bare Co(0001), surface Co atom (bonded to H and 9 Co; level with the adsorbate-free surface's top heavy atom; one of 4 alike) beside the adsorbed product of the step SiH3* → SiH2* + H* (earlier: SiH4 dissociates at its bond to H), coverage 1.19 per nm²
functional: r2SCAN ΔSCF on r2SCAN+rVV10 geometries
remark: its lab check passed, but had no case like this; its calibration, in a metal, may not carry over; the product may have lower forms; about the mean of a spin-split line
core-level Co 2p3/2 binding energy (from the Fermi level, calibrated to one measured line): 778.39 eV